Simulation summary

diffusion of the pair of substitutional Nb and a vacancy on Ni sites along the Σ3 (111)[1-10] symmetric tilt grain boundary in CsCl-type NiAl by RPBE (remark: not checked against measurements; the defect's lowest form includes an antisite, and might come apart; a lower path may exist) → [1-10] migration barrier 2.42 eV, [11-2] migration barrier 2.42 eV, minimum migration barrier over directions, relative to the bulk value 0.06 eV, migration barrier in the easiest direction minus the bulk's, plus the segregation energy -1.05 eV
gaseous HfF(NMe2)2, name: bis(dimethylamido)fluorohafnium by G0W0@ωB97X-D3(BJ)//ωB97X-D3(BJ) (remark: not checked against measurements) → BE of occupied level 1 (levels counted from the highest, degeneracies grouped) 6.2 eV, BE of occupied level 2 (levels counted from the highest, degeneracies grouped) 8.5 eV, BE of occupied level 3 (levels counted from the highest, degeneracies grouped) 8.8 eV, BE of occupied level 4 (levels counted from the highest, degeneracies grouped) 11.2 eV, BE of occupied level 5 (levels counted from the highest, degeneracies grouped) 11.6 eV, BE of occupied level 6 (levels counted from the highest, degeneracies grouped) 13.1 eV
GaSb (F-43m) with Se on 1.56% of the Sb sites (2.7×10²⁰ cm⁻³), periodic array of neutral dopants, at the undoped r2SCAN+rVV10 lattice, no spin-orbit coupling by r2SCAN meta-GGA (remark: not checked against measurements) → energy of the L valley above the CBM (undoped) 0.194 eV, doping-induced shift of the L valley relative to the conduction band edge 0.209 eV, energy of the Δ valley (0.81 of the way from Γ to X) above the conduction band minimum in the undoped host 0.558 eV
reaction Rh(EtCp)(chd)* + H* → Rh(chd)* + EtCpH* on Rh(211), EtCpH: 1-ethylcyclopentadiene, chd: 1,3-cyclohexadiene by optB88-vdW//rev-vdW-DF2 (remark: this method puts whole depositions too far uphill; an adsorbate's ring lies on the surface, and has nearly left its metal) → reaction energy with each species adsorbed separately -1.43 eV
(10-10) face of GaN with one F adsorbed on each topmost Ga site and one H on each topmost N site, etch step *GaF + *NH + HF(g) → *GaF-F + *NH-H (HF splitting its H-F bond over GaF and NH), simulation cell of 0.99 nm² by RPBE//r2SCAN+rVV10 (remark: not checked against measurements) → activation energy from the adsorbed state 1.92 eV, TS energy relative to isolated reactants 1.71 eV, energy barrier for the reverse reaction 0.32 eV
(2×1)-reconstructed silicon (100) surface with one chlorine atom bonded to each dimer atom, one impact of a neutral 25 eV Kr atom, incident along the surface normal, aim point 0.1 Å from the topmost Si, trajectory 0.75 Å from Cl (1.9 Å above the top) and 0.10 Å from a top Si, T = 0 K, depth measured down from the topmost host atom (negative above) by r2SCAN molecular dynamics (remark: one trajectory, not a mean) → lattice kinetic energy of the slab at time 491.4 fs 3.95 eV, lattice kinetic energy of the slab at time 617.4 fs 4.87 eV
Sn-O bond-breaking step in wet etching of a tin-oxo resist by aqueous H3PO4 (cluster model Sn(OH)3-OSn(OH)2CH3), explicit solvation by 3 further H2O, 1 mol dm⁻³ etchant, mechanism in which the metal first coordinates the new ligand by LC-ωPBE-D3(BJ)/SMD//B3LYP-D4 (remark: this method missed its lab check; rough, as its top isn't a saddle; the metal has fewer neighbors than in many solids, so may react far more easily than its film; the metal may hold too few waters; ωB97M-V's barriers on metals are below measured ones; forms with a further bridge, which can be much lower, were left out) → activation free energy at 25 °C (largest rise from the reactants or any earlier minimum) 43.2 kJ mol⁻¹, log₁₀(k_TST/s⁻¹) per bond (25 °C, [etchant] = 1 M) 5.2
α-quartz SiO2(0001) bearing 9.7 nm⁻² geminal silanols, OH-to-Cl exchanged at 9.7 nm⁻², one impact of a neutral 25 eV Ar atom, target at 0 K, bombarded at normal incidence, line of incidence 1.93 Å from Cl (0.7 Å above the surface) and 0.54 Å from O (1.4 Å deep), depth zero at the highest host atom, negative on the vacuum side by r2SCAN molecular dynamics (remark: one trajectory, not a mean) → projectile depth d(t = 39.6 fs) 0.00 Å, projectile depth d(t = 116.7 fs) 1.35 Å, projectile depth d(t = 228.9 fs) 1.11 Å, projectile depth d(t = 354.8 fs) 0.62 Å, projectile depth d(t = 518.5 fs) 0.25 Å